Simulation summary

When one impact of a neutral 36 eV Ar atom on (0001) face of graphite (θ = 0° from the surface normal, impact parameters b$_1$ = 0.70 Å and b$_2$ = 0.72 Å (both top-layer C), T$_{slab}$ = 0 K, depth = 0 at the topmost host atom, negative above) is calculated with r2SCAN molecular dynamics (remark: one trajectory, not a mean), the distance from the projectile to its nearest atom (at 1 fs) is 3.39 Å, the distance from the projectile to its nearest atom (at 5.9 fs) is 2.76 Å, the distance from the projectile to its nearest atom (at 10.9 fs) is 2.16 Å, the distance from the projectile to its nearest atom (at 16.4 fs) is 1.67 Å, the distance from the projectile to its nearest atom (at 19 fs) is 1.57 Å and the distance from the projectile to its nearest atom (at 25.4 fs) is 1.69 Å.

We ran r2SCAN molecular dynamics on one impact of a neutral 35 eV Ar atom on bare W(110) surface (normal incidence, impact parameters 0.87 Å to top-layer W and 0.84 Å to W at depth 2.1 Å, slab at 0 K, depth measured from the topmost host atom, positive inward) (remark: one trajectory, not a mean) and found that its distance from the projectile to its nearest atom (at 29 fs) is 1.59 Å, its distance from the projectile to its nearest atom (at 36.6 fs) is 1.89 Å, its distance from the projectile to its nearest atom (at 51.9 fs) is 2.22 Å, its distance from the projectile to its nearest atom (at 65.2 fs) is 3.28 Å, its distance from the projectile to its nearest atom (at 71.8 fs) is 3.59 Å and its distance from the projectile to its nearest atom (at 84.8 fs) is 4.44 Å.

We ran r2SCAN molecular dynamics on one impact of a neutral 4 eV Xe atom on bare Pt(111) surface (incidence angle 45° from the surface normal, impact parameters 1.61 and 1.20 Å to two top-layer Pt atoms, slab at 0 K, depth measured from the topmost host atom, positive inward) (remark: one trajectory, not a mean) and found that its distance from the projectile to its nearest atom (at 1.3 fs) is 4.46 Å, its distance from the projectile to its nearest atom (at 27.2 fs) is 3.99 Å, its distance from the projectile to its nearest atom (at 53.6 fs) is 3.44 Å, its distance from the projectile to its nearest atom (at 80.1 fs) is 2.93 Å, its distance from the projectile to its nearest atom (at 107.2 fs) is 2.51 Å and its distance from the projectile to its nearest atom (at 130.8 fs) is 2.38 Å.

We ran r2SCAN molecular dynamics on one impact of a neutral 15 eV Ar atom on (100)-oriented Si slab with a 2×1 reconstruction and every dimer atom singly terminated by Br (incident along the normal, on a line that passes 0.93 Å from Br 2.1 Å above the top and 0.70 Å from Si at the top, slab at 0 K, depths below the host's highest atom, negative above it) (remark: one trajectory, not a mean) and found that its distance from the projectile to its nearest atom (at 1.3 fs) is 3.85 Å, its distance from the projectile to its nearest atom (at 8.9 fs) is 3.23 Å, its distance from the projectile to its nearest atom (at 16.6 fs) is 2.62 Å, its distance from the projectile to its nearest atom (at 24.8 fs) is 2.06 Å, its distance from the projectile to its nearest atom (at 33.1 fs) is 1.86 Å and its distance from the projectile to its nearest atom (at 37.8 fs) is 2.00 Å.